| formula | symmetry | functional | average of the 2 shortest interatomic distances from the Al site [Å] |
|---|---|---|---|
| Ge2H12Al2N2 | P21/c | r2SCAN+rVV10 | 1.603 |
| K3AlP2 | C2/c | r2SCAN meta-GGA | 2.171 |